Calculations on Ca3PbS4 (space group I4132) with the study of doping limits (r²SCAN+rVV10, against HSE06's band edges) yield a p-type Fermi level limit above E_v of -0.47 eV and an E_C − E_F at the n-type doping limit of 1.06 eV.
With the study of doping limits (r²SCAN, against HSE06's band edges), we obtain for AgCu2PSe4 (space group I-4, #82) a p-type Fermi level limit above E_v of -0.76 eV and an E_C − E_F at the n-type doping limit of 0.66 eV.
Calculations on MgAl6SiP8 (space group Pm, #6) with the study of doping limits (r²SCAN, against HSE06's band edges) yield a p-type Fermi level limit above E_v of 1.07 eV, an E_C − E_F at the n-type doping limit of 0.70 eV and a lower of the two doping limits, each measured into the gap from its band edge of 0.70 eV.
With the study of doping limits (r²SCAN+rVV10, against HSE06's band edges), we obtain for NaInTe2 (space group I4/mcm, #140) a p-type Fermi level limit above E_v of -0.15 eV and an E_C − E_F at the n-type doping limit of 0.16 eV.
With the study of doping limits (r²SCAN, against HSE06's band edges), we obtain for layered perovskite NaLaTiO4 a p-type Fermi level limit above E_v of 1.72 eV.
Calculations on Mg2Au3SbO6 (space group C2/m, #12) with the study of doping limits (r²SCAN, against HSE06's band edges) yield a p-type Fermi level limit above E_v of -1.28 eV and an E_C − E_F at the n-type doping limit of 0.43 eV.
With the study of doping limits (r²SCAN, against HSE06's band edges), we obtain for cubic indium(III) nitride a p-type Fermi level limit above E_v of 0.10 eV and an E_C − E_F at the n-type doping limit of -2.44 eV.
Calculations on LiCu4Mg9BeAl5Te20 (space group I-4) with the study of doping limits (r²SCAN+rVV10, against HSE06's band edges) yield a p-type Fermi level limit above E_v of 0.68 eV, an E_C − E_F at the n-type doping limit of 1.39 eV and a lower of the two doping limits, each measured into the gap from its band edge of 0.68 eV.
Calculations on LaBi15W8O48 (space group P1) with the study of doping limits (r²SCAN+rVV10, against HSE06's band edges) yield a p-type Fermi level limit above E_v of 1.41 eV and an E_C − E_F at the n-type doping limit of 0.17 eV.
Calculations on CsYTe2 (space group R-3m, #166) with the study of doping limits (r²SCAN+rVV10, against HSE06's band edges) yield a p-type Fermi level limit above E_v of -0.63 eV and an E_C − E_F at the n-type doping limit of -1.03 eV.
With the study of doping limits (r²SCAN+rVV10, against HSE06's band edges), we obtain for ordered Cd0.5Zn0.5S (space group I-42d, #122) a p-type Fermi level limit above E_v of -0.17 eV and an E_C − E_F at the n-type doping limit of -0.35 eV.
With the study of doping limits (r²SCAN+rVV10, against HSE06's band edges), we obtain for In2(CN2)3 (space group R-3c, #167) a p-type Fermi level limit above E_v of 1.37 eV and an E_C − E_F at the n-type doping limit of -0.32 eV.